Simulation summary

formula; symmetry; theory; remark; result
CuMnCl₄; Cmmm, no. 65; PBEsol; doubtful; V/N 19.9 Å^3/atom
AlB3N4; P-6m2; PBE0; -; calculated direct band gap 4.509 eV